First-principles data

the reaction Al(N(CH3)2)3* + Ti(N(CH3)2)2Cl2* → Al(N(CH3)2)3Cl* + Ti(N(CH3)2)2Cl* on Al-terminated Al3Ti(110)
functional: rev-vdW-DF2
remark: this method puts whole depositions too far uphill
reaction energy for separately adsorbed reactants and products: 0.30 eV

L12 Pt3Zn (Pm-3m, cubic), cell and coordinates from the r²SCAN meta-GGA
functional: LAK + Boltzmann transport with a constant mean free path
remark: not checked against measurements
[ρ(B) − ρ(0)]/ρ(0) (orbital, B ⊥ J, mean of three axes, Bλ = 100 T nm): 0.91 %
[ρ(B) − ρ(0)]/ρ(0) (orbital, B ⊥ J, mean of three axes, Bλ = 1000 T nm): 34 %
longitudinal orbital MR ratio [ρ(B) − ρ(0)]/ρ(0) at Bℓ = 100 T nm, three-axis mean: 0.40 %
longitudinal orbital MR ratio [ρ(B) − ρ(0)]/ρ(0) at Bℓ = 1000 T nm, three-axis mean: 11 %

gaseous 1,4-C6H4(NH2)2, name: 1,4-diaminobenzene
functional: ωB97X-D3(BJ)
zero-point energy: 3.670 eV

pristine Ru(0001), reaction [C5HF6O2]* + Ru(EtCp)2 → EtCp* + [C5HF6O2]Ru(EtCp)* (Ru(EtCp)2 = bis(ethylcyclopentadienyl)ruthenium) at a full inhibitor layer of hexafluoroacetylacetone (enol) (bound by Hhfac → C5HO2F6* + ½ H2; 2.5 per nm²), in-plane cell area 1.57 nm², pressure of the gas 10 Pa
functional: transition-state theory on rev-vdW-DF2//r2SCAN+rVV10
remark: not checked against measurements; from a constrained structure, not a true saddle; its electronic state is in doubt; the final products' energy is unknown; with estimated vibrations
log10 of the net turnover frequency in s⁻¹ at 150 °C, neglecting competing reactions: -68.8
log10 of the net turnover frequency in s⁻¹ at 250 °C, neglecting competing reactions: -56.0
log10 of the net turnover frequency in s⁻¹ at 350 °C, neglecting competing reactions: -47.2

Ge-doped polar orthorhombic (Pca2_1) ZrO2 with Ge on 6.25% of cation sites, the dopants filling adjacent cation planes normal to the polar phase's c axis in turn, Zr30Ge2O64 cell at zero stress, coherent polarization reversal via the tetragonal structure
functional: DFT (LDA)
remark: the same calculation in r2SCAN+rVV10 missed its lab check; real films switch at far lower fields
intrinsic Ec from the steepest slope of the path (forward): 11.1 MV/cm
backward-switching intrinsic Ec, from the steepest gradient of the energy–polarization path: 11.1 MV/cm

La-doped wurtzite Al0.67Sc0.33N with La on 16.7% of cation sites, unstressed single-domain crystal, disorder represented by a single Al24Sc16La8N48 quasirandom cell
functional: r2SCAN+rVV10
remark: not checked against measurements
elastic constant C11: 207 GPa
elastic constant C12: 125 GPa
elastic constant C13: 115 GPa
elastic constant C33: 198 GPa
elastic constant C44: 71 GPa

acetylacetonate ligand transfer to the Al/Ni-terminated NiAl(110) surface (Al(C2H5)(acac)* → Al(C2H5)* + acac*), acac: acetylacetonate
functional: optB88-vdW//rev-vdW-DF2
remark: this method puts whole depositions too far uphill
reaction energy for separately adsorbed reactants and products: 0.86 eV

P at the fcc Ir Σ5 (210)[001] symmetric tilt GB, areal solute density 1/0.83 nm⁻²
functional: RPBE
remark: the same calculation in r2SCAN missed its lab check
ΔE_seg for the most stable segregation site, bulk Ir substitutional reference (negative = attractive): -1.97 eV

dried a-SiO2 with strained, exposed Si sites and 1.4 free OH/nm², HfCl4 adsorbed on a full inhibitor layer of aniline (bound by aniline → C6H6N* + H*; 1.4 per nm²), simulation cell cross-section 1.45 nm²
functional: transition-state theory on HSE06-D3(BJ)//r2SCAN+rVV10
remark: not checked against measurements; one patch of a glass that a learned potential made; the slab has a lower form; with estimated vibrations
Arrhenius Ea for molecular desorption at 250 °C: 1.32 eV
log10 of the rate coefficient for molecular desorption in s⁻¹ at 150 °C: 2.3
log10 of the rate coefficient for molecular desorption in s⁻¹ at 250 °C: 5.3
log10 of the rate coefficient for molecular desorption in s⁻¹ at 350 °C: 7.3

aqueous binding of C2O4²⁻ to [Mg(H2O)6]²⁺ yielding [Mg(C2O4)(H2O)4] + 2 H2O, ligand, in any protonation state: oxalate
functional: r2SCAN-D4/SMD//B3LYP-D4 with no outer waters
remark: the same calculation in ωB97M-V/SMD missed its lab check; the method's mean absolute error on like measurements is 8.8 log units
log10 of the complex formation constant at 25 °C: 11.8

TiN(100) (clean surface), C atom (bonded to H and 2 C) of intact adsorbed hexafluoroacetylacetone (enol), surface coverage 0.86 nm⁻²
functional: r2SCAN+rVV10
remark: at best metastable, as a reacted form is lower
d_C-H: 1.08 angstrom
d_min(C–C): 1.37 angstrom
longest C–C bond length: 1.46 angstrom
perpendicular height above the outermost heavy atom of the adsorbate-free substrate: 2.5 angstrom

bare Mo(110) surface, Cl atom (bonded to Si; one of 2 alike) of intact adsorbed Si2Cl6, surface coverage 0.89 nm⁻²
functional: r2SCAN ΔSCF on r2SCAN+rVV10 geometries
remark: not checked against measurements; at best metastable, as a reacted form is lower
Cl 2p3/2 initial-state shift vs. Si-bound Cl in Si2Cl6(g), adsorbate-free surface work function added: 0.98 eV

the gas-phase dissociation SiMe2(NMe2) → SiMe(NMe2) + CH3
functional: CCSD(T)//ωB97X-D3(BJ)
remark: not checked against measurements
bond dissociation energy at 0 K: 1.98 eV

Ta2AlC (P6_3/mmc, hexagonal), tungsten diffusion via vacancies, substitutional on the Al site, paired with V_Al
functional: PBEsol on r2SCAN geometries
remark: the same calculation in r2SCAN missed its lab check; diffusion in real samples may be far faster
Ea for diffusion, equilibrium cv, vs. bulk Al: 4.41 eV

amorphous Si3N4 surface with 4.3 NH2 nm⁻² and 4.3 NH nm⁻², dimethylbis(methylcyclopentadienyl)hafnium adsorbed on a full inhibitor layer of acetylacetone (enol) (bound by Hacac + NH2* → C5H7O2* + NH3; 3.4 per nm²), simulation cell cross-section 1.16 nm²
functional: ωB97M-V//r2SCAN+rVV10
remark: not checked against measurements; one patch of a glass that a learned potential made; the slab has a lower form
energy of molecular adsorption, with negative values meaning bound: -0.88 eV

adlayer of Cp on Sc/Si-terminated ScSi(010) (axes c < a < b), cell cross-section 1.6 nm^2
functional: optB88-vdW//rev-vdW-DF2
remark: not checked against measurements; a forced packing, past saturation; lies above a mixture of thinner and denser layers in rev-vdW-DF2
E_f per adsorbate at 5.0 nm⁻² (average, referenced to CH4(g) and H2(g)): 4.89 eV

α-Al2O3 (R-3c), Co on Al's site, charge -1, 3 unpaired electrons
functional: DFT-r2SCAN
Co–O distance to the 3 nearest O neighbors: 1.96 angstrom
Co–O stretching force constant for the 3 nearest O neighbors: 7.8 eV/Å²
4th to 6th shortest Co–O interatomic distance: 2.14 angstrom
Co–O stretching force constant for the 4th to 6th nearest O atoms: 2.3 eV/Å²

gas-phase reaction cyclo[C(CH3)(SiI3)CHCHCHCH] → cyclo[C(CH3)(SiI2)CHCHCHCH] + I
functional: RPBE//PBE0-D3(BJ)
remark: not checked against measurements
enthalpy of reaction at 298 K: 230.3 kJ mol⁻¹

Au_2 cluster on the clean GaN(10-10) surface, non-reacted adsorption configuration
functional: DFT-PBEsol
remark: the same calculation in r2SCAN+rVV10 missed its lab check
energy of the heaped or upright form less the flat-lying form: 0.75 eV

amorphous In-Ga-Zn oxide (In:Ga:Zn = 2:3:1), In atom (neighbours O at 2.07, 2.07, 2.16, 2.19 and 2.26 Å; nearest metal Ga at 3.02 Å; 2.3 Å from the defect) at an O vacancy (charge +1; the missing O was bonded to 1 In and 2 Ga; nearest metals Ga at 1.8 Å, In at 2.3 Å, Ga at 2.6 Å, Ga at 3.4 Å and Ga at 3.8 Å)
functional: DFT-r2SCAN
remark: not checked against measurements; a learned potential made the glass; this method's Ga and In couplings were 30 to 70% too small in two measured radicals; the isotropic part lacks core polarization; this form is never the stable one in HSE06
isotropic hyperfine constant A_iso of ¹¹⁵In: 379 MHz
¹¹⁵In A-tensor principal value (smallest by absolute value): 367 MHz
¹¹⁵In HFCC (intermediate-magnitude principal component): 369 MHz
strongest principal hyperfine coupling to the indium-115 nucleus: 401 MHz

osmium (P6_3/mmc, hexagonal), free-standing [2-1-10] NW (diameter 0.63 nm), 6 atoms per unit cell
functional: PBEsol on rescaled r2SCAN geometries
remark: not checked against measurements
energy per atom relative to the bulk crystal at 0 K: 2.234 eV/atom
excess energy per unit nominal surface area at 0 K: 4.01 J m⁻²

CuAl (C2/m, monoclinic), point defect Ru_Al, Al site, Wyckoff position 2d, β = 125°
functional: PBEsol + defect scattering theory
remark: not checked against measurements
average residual resistivity per at.% over crystal directions, dilute limit: 23.0 μΩ cm per at.%

Si(100)-(2×1):F with one F on each dimer atom, etch step (*Si)2(*SiF)SiF → the surface without it + SiF2(g) (SiF2 leaving, with its neighbour's F), 1.18 nm^2 surface supercell
functional: RPBE//r2SCAN+rVV10
remark: r2SCAN+rVV10 missed its lab check on barriers; for the first to leave a perfect terrace; the products lie above the transition state; the saddle covers only part of the step
forward activation energy: 1.92 eV

ScBr3 + HCOOH → Sc(HCOO)Br2 + HBr (gas-phase protonolysis)
functional: ωB97X-D3(BJ)
entropy change from separated reactants to the transition state on the singlet potential energy surface at 298 K and 1 bar: -159.6 J/(mol K)
zero-point energy correction to the activation enthalpy from separated reactants (singlet pathway): -10.9 kJ mol⁻¹

Cu on Ru's site in amorphous Ru72B28, mean over sites
functional: DFT-r2SCAN
remark: a learned potential made the glass
Cu Bader charge: 0.15 e
volume assigned to copper by Bader partitioning of the charge density: 10.2 Å^3
Cu magmom: 0.0 Bohr magnetons
shortest interatomic distance from Cu: 2.13 angstrom

gas-phase dissociative electron attachment e⁻ + CH2NMe2 → NMe2⁻ + CH2, parent molecule: dimethylaminomethyl radical
functional: B2GP-PLYP-D3(BJ)//ωB97X-D3(BJ)
remark: not checked against measurements
thermodynamic energy threshold E_thr at 0 K: 3.61 eV

dissociation of SF4Cl into SF3Cl and F in the gas phase
functional: ωB97M-V//ωB97X-D3(BJ)
remark: not checked against measurements
bond dissociation energy at 0 K: 1.82 eV

dissociation of adsorbed Al(CH3O)I2 into adsorbed AlI2 and CH3O on the Al-terminated Al3Ta(110) surface
functional: r2SCAN+rVV10//rev-vdW-DF2
remark: this method puts whole depositions too far uphill
reaction energy for separately adsorbed reactants and products: 0.80 eV

amorphous phase of InGaZnO4 (3 K/ps quench), O atom (bonded to 3 In and 1 Zn at 1.95 to 2.21 Å), quenched, defect-free, sample ID 5
functional: HSE06 on r2SCAN geometries
remark: such values missed their lab check; a learned potential made the glass
¹⁷O quadrupole coupling C_Q (eQV_zz/h): -1.87 MHz

4H-SiC (P63mc), interstitial O, 4H polytype, charge +1, spin 1/2, about Cs symmetry, nucleus: O with 1 C at 1.39 Å and 2 Si at 1.76 Å, part of the defect, 1.39 Å from the atom with the most spin
functional: r2SCAN on HSE06 geometries
remark: in a test radical the isotropic part was over 25% off the all-electron value
¹⁷O isotropic hyperfine coupling constant: -14.1 MHz
¹⁷O anisotropic HFCC A_aniso (A∥ = A_iso + 2A_aniso): -9.60 MHz

MeOH adsorbed on hydroxylated anatase TiO2(001), with 4.7 terminal OH per nm², undissociated, 0.78 molecules/nm²
functional: RPBE-D3//r2SCAN+rVV10
remark: not checked against measurements; the real surface's reconstruction is left out
binding energy to the surface (negative if bound): -0.76 eV

HfRhGe (Pnma), r2SCAN structure, axes b < a < c
functional: r2SCAN + Boltzmann transport with a constant mean free path
remark: this method missed its lab check; the bands' parts of the mean Hall coefficient nearly cancel, so unequal scattering could change even its sign
weak-field ordinary Hall coefficient at 295 K with the magnetic field along the a axis: -1.18 ×10⁻¹⁰ m³/C
ordinary Hall effect (OHE) coefficient in a weak b-axis magnetic field at 295 K (negative for electrons): 2.04 ×10⁻¹⁰ m³/C
ordinary part of the weak-field Hall coefficient at 295 K for H//c (RH < 0 if electron-like): 1.52 ×10⁻¹⁰ m³/C
directional mean of the ordinary Hall coefficient for ωcτ ≪ 1 at 295 K (RH < 0 for electrons): 0.792 ×10⁻¹⁰ m³/C